Computed values

TaSi (space group Pnma, orthorhombic), +1% axial strain along [001] at fixed cross-section by OFR2 => DOS within ~0.2 eV of E<sub>F</sub> 0.507 states/eV per atom, E(ε) − E(0) 1.899 meV atom⁻¹, axial stress under uniaxial loading (tensile positive) 4.197 GPa
TaNb<sub>5</sub>AsBi<sub>5</sub> (space group Imm2, orthorhombic) by HSE06 hybrid DFT => computed band-gap energy 0.0 eV
In<sub>3</sub>Ga<sub>3</sub>As<sub>2</sub>Sb<sub>4</sub> (space group P3m1, trigonal) by SevenNet-l3i5 (machine-learned potential) => c<sub>44</sub> 14.60 GPa, ν (Hill average) 0.305, Vickers hardness (empirical model) 2.471 GPa, longitudinal sound speed in the polycrystalline material 3.316 km s⁻¹, shear sound speed (polycrystalline) 1.755 km s⁻¹, elastic-constant Debye temperature T<sub>D</sub> 185.9 K
Cu<sub>2</sub>B<sub>2</sub>STe<sub>2</sub>Se (space group C2, monoclinic) by HSE06 hybrid DFT (remark: doubtful: it includes the strain energy of another functional's geometry) => mixing energy relative to Cu<sub>2</sub>B<sub>2</sub>SSe<sub>3</sub> and Cu<sub>2</sub>B<sub>2</sub>STe<sub>3</sub> in the C2 structure 16.73 meV atom⁻¹